1. TlEr2In3O9 [P63cm], temperature: 300: Boltzmann equation in PET-OMat, on a structure that the potential relaxed and DFT didn't mean lattice thermal conductivity at 300 K by the Boltzmann equation in a learned potential 2.41 W/(m K), lattice thermal conductivity in its best direction at 300 K by the Boltzmann equation in a learned potential 3.08 W/(m K), lattice thermal conductivity in its worst direction at 300 K by the Boltzmann equation in a learned potential 2.07 W/(m K), ratio of the best direction's lattice thermal conductivity to the worst's at 300 K by the Boltzmann equation in a learned potential 1.49, mean lattice thermal conductivity with one isotope of each element at 300 K by the Boltzmann equation in a learned potential 2.48 W/(m K), mean width of the phonons, as a share of their frequency, at 300 K by the Boltzmann equation in a learned potential 3.5 %